rev-vdW-DF2 gives the reaction NiCp(NO)* → Ni(cyclo[CCHCHCHCH])(NO)* + H* on Ni/Si-terminated NiSi(111) (remark: this method missed its lab check) an activation barrier from the adsorbed reactant of 1.66 eV and an energy of the transition state relative to the gas-phase reactant of -1.11 eV.